Calculated properties

Mg1 S3 Zn2(100) surface in No. 119 (3.8-Å-thick slab) was studied in AM05, where its theoretical min. direct gap equals 3.427 eV.
Within HSE06+D3, F3 O1 V1 in No. 36 is found to have a theoretical min. direct gap of 5.513 eV.
Within r2SCAN, Mg1 Rb1 Sb1(100) surface in No. 129 (12.1-Å-thick slab) is found to have a theoretical min. direct gap of 1.306 eV.
The (010) surface of CdSiN2 in Pna21 (10.0 Å film) was studied in HISS, where its theoretical min. direct gap equals 3.615 eV.